Task: estimate the DFT-r2SCAN result for Co3 Ir2 Os1 in Amm2.
Answer: modulus of elasticity in shear 134 GPa and Young's modulus 348 GPa

Q: What does DFT-r2SCAN give for a neutral In vacancy in Ba2AgIn3 in Cm (In-rich)?
A: The defect formation energy is 1.20 eV.

Q: What does r²SCAN+rVV10 give for C1 Nb2 Se2 in P63mc?
A: The modulus of elasticity in shear is 46 GPa and the Young's modulus is 114 GPa.

Task: estimate the DFT-r2SCAN result for a neutral iron vacancy in Fe1 Mn1 Rh2 in Fm-3m.
Answer: change in total cell magnetization due to one vacancy -6.28 μ_B

Task: estimate the DFT-r2SCAN result for La10Os7Ir3Si10 in P21 (remark: 34% if the elements aren't told apart).
Answer: fraction of the Wulff shape covered by the predominant {hkl} family 26 %

Task: estimate the DFT-r2SCAN result for Sn3 Ti1 in P42/mnm.
Answer: volume 25.1 Å3/atom

Task: estimate the DFT-r2SCAN result for lithium tellurate (Li2TeO4) in P4122.
Answer: theoretical energy gap 3.28 eV

Q: What does r²SCAN+rVV10 give for Ba2 Bi2 O5 in P-3?
A: The ρ is 5.27 g/cm3, the energy above the convex hull of competing phases is 120 meV atom⁻¹ and the crystal binding energy relative to isolated atoms is 4.68 eV/atom.